Simulation summary

Q: What does r²SCAN give for a substitutional F impurity at the O site (F_O) (site 4 of 6) in aluminum niobate (No. 3) (1 in every 24 substituted)?
A: The unit-cell edge length a is 5.954 Å, the unit cell dimension b is 5.395 Å, the c is 9.678 Å, the ⟨d⟩ from the doped site to its 2 NNs is 1.941 Å and the relative change in volume per atom is 2.273 %.

Task: estimate the r²SCAN result for Na at a substitutional site (Na_V) in vanadium (No. 229) (1 in every 32 substituted).
Answer: unit-cell edge length a 3.000 Å, ⟨d⟩ from the doped site to its 8 NNs 2.735 Å and relative change in volume per atom 1.732 %

Task: estimate the HSE06 result for a substitutional As impurity at the O site (As_O) (next to 1 Te) in γ-tellurium dioxide (1 in every 16 substituted).
Answer: unit-cell edge length a 4.572 Å, unit cell dimension b 5.079 Å, c 9.156 Å, average nearest-neighbor distance at the doped site 2.556 Å and relative change in volume per atom 7.583 %

Q: What does r²SCAN give for a substitutional Co impurity at the Ir site (Co_Ir) in iridium oxide (No. 205) (1 in every 16 substituted)?
A: The unit-cell edge length a is 4.863 Å, the ⟨d⟩ from the doped site to its 6 NNs is 1.954 Å and the relative change in volume per atom is -1.091 %.

Q: What does r²SCAN give for Sr2ZnSb2 (No. 36)?
A: The unit-cell edge length a is 4.653 Å, the unit cell dimension b is 17.50 Å, the c is 7.946 Å, the density is 4.969 g/cm³, the average nearest-neighbor distance is 2.990 Å and the shortest interatomic distance is 2.750 Å.

Q: What does r²SCAN give for a substitutional In impurity at the Ge site (In_Ge) (next to 2 Ni, 2 Pt and 6 Ti) in Ti3Pt2NiGe3 (No. 44) (1 in every 12 substituted)?
A: The unit-cell edge length a is 4.138 Å, the unit cell dimension b is 12.45 Å, the c is 5.891 Å, the ⟨d⟩ from the doped site to its 10 NNs is 2.811 Å and the relative change in volume per atom is 1.278 %.

Q: What does HSE06 give for Ge4S2SeTe (No. 160)?
A: The unit-cell edge length a is 3.916 Å, the c is 41.72 Å, the density is 5.046 g/cm³, the average nearest-neighbor distance is 2.624 Å and the shortest interatomic distance is 2.554 Å.

Task: estimate the PBEsol result for Tl11HgNb4S16 (I-4m2).
Answer: unit-cell edge length a 10.75 Å and c 14.85 Å

Q: What does r²SCAN give for Pd5InGe (No. 123)?
A: The unit-cell edge length a is 4.021 Å and the c is 6.975 Å.

Task: estimate the PBEsol result for Fe4Co3Ni9 (No. 166).
Answer: unit-cell edge length a 4.925 Å and c 24.18 Å

Q: What does r²SCAN give for Ni substituting for Pd (site 3 of 4) in Pd20Te7 (R-3) (1 in 20)?
A: The unit-cell edge length a is 11.94 Å, the c is 11.25 Å, the ⟨d⟩ from the doped site to its 10 NNs is 2.815 Å and the relative change in volume per atom is -0.826 %.

Task: estimate the r2SCAN+rVV10 result for a substitutional Nb impurity at the Pt site (Nb_Pt) in TiSnPt2Se8 (No. 2) (1 in every 4 substituted).
Answer: unit-cell edge length a 3.650 Å, unit cell dimension b 6.463 Å, c 12.28 Å, ⟨d⟩ from the doped site to its 6 NNs 2.635 Å and relative change in volume per atom 2.294 %

Q: What does HSE06 give for a substitutional N impurity at the O site (N_O) (next to 3 Ge) in TiGeO4 (No. 47) (x_N = 6.25%)?
A: The unit-cell edge length a is 2.906 Å, the unit cell dimension b is 6.398 Å, the c is 6.390 Å, the ⟨d⟩ from the doped site to its 3 NNs is 1.955 Å and the relative change in volume per atom is 0.849 %.

Task: estimate the r²SCAN result for a substitutional Nb impurity at the Hf site (Nb_Hf) in Hf2Ni9As (No. 123) (1 in every 8 substituted).
Answer: unit-cell edge length a 3.654 Å, c 10.86 Å, ⟨d⟩ from the doped site to its 12 NNs 2.563 Å and relative change in volume per atom -0.310 %

Q: What does r2SCAN+D3(BJ) give for Ta substituting for W (site 3 of 4) in W4S3Se5 (Pm) (12.5% Ta)?
A: The unit-cell edge length a is 5.671 Å, the unit cell dimension b is 3.275 Å, the c is 12.70 Å, the ⟨d⟩ from the doped site to its 6 NNs is 2.499 Å and the relative change in volume per atom is 0.540 %.

Q: What does r²SCAN give for I substituting for Cl in Cs2TaClBr5 (I4mm) (1 in 4)?
A: The unit-cell edge length a is 7.682 Å, the c is 10.83 Å, the average nearest-neighbor distance at the doped site is 2.786 Å and the relative change in volume per atom is 1.733 %.